DFT results

compound; system; method; remark; ¹⁷O NMR quadrupolar coupling parameter C_Q [MHz]; EFG tensor asymmetry
amorphous phase of InGaZnO₄ (270 K/ps quench); O atom (bonded to 1 In, 1 Ga and 1 Zn at 1.81 to 2.16 Å), defect-free quenched configuration #5; r2SCAN; "such values missed their lab check; a learned potential made the glass; the sign means little, as η is near 1"; 4.05; 0.97